Sc2GaAlN4 (space group P4mm)
functional: DFT-r2SCAN
remark: doubtful: it includes the strain energy of another functional's geometry
energy difference ΔE with respect to the P4/mmm ordered configuration: -73.31 meV/atom

Ti4Co7Al6 (space group Im-3m, no. 229)
functional: MACE-MPA-0 (machine-learned potential)
remark: without LO-TO splitting
ω_max(Γ): 375 cm⁻¹

Cd2AsCl (space group P3m1), +1% uniaxial strain along [0001]
functional: PW91
total energy per atom referenced to zero strain: 0.197 meV/atom
uniaxial stress (tension positive): 0.190 GPa

In2GaSb2As (space group Imm2)
functional: DFT-PBEsol
lowest zone-centre optic mode frequency (negative when imaginary): 36.05 cm⁻¹

Bi2TiAlO6 (space group Fm-3m), at 3 GPa
functional: DFT-PBEsol
cell volume per atom: 11.2 Å³/atom

In2GaAs3 (space group Cm, no. 8)
functional: DFT-PBE
cell volume per atom: 27.6 Å³/atom

ordered Hf0.5Zr0.5O2 (space group P2_1/c, no. 14)
functional: DFT-PBE
cell volume per atom: 12.8 Å³/atom

Hf4Zr3Sn (space group Pmm2, no. 25), -0.5% [010] uniaxial strain
functional: DFT-PBE
DOS within ~0.2 eV of EF: 0.921 states/eV per atom
total energy per atom referenced to zero strain: 0.244 meV/atom
uniaxial stress (tension positive): -0.759 GPa

Sr2HfSnO6 (space group I4/m)
functional: DFT (LDA)
remark: without LO-TO splitting
ω_max(Γ): 816 cm⁻¹

Li2TaNbO6 (space group R-3, no. 148)
functional: DFT-PBE
electron effective mass m*: 0.63 m₀

AgAlO2 (space group P3m1, no. 156), keeping the AgGaO2 lattice
functional: DFT (LDA)
lowest zone-centre optic mode frequency (negative when imaginary): 55.70 cm⁻¹

Sr2SbNbO6 (space group P4/mmm, no. 123)
functional: SevenNet-l3i5 (machine-learned potential)
bulk modulus: 117 GPa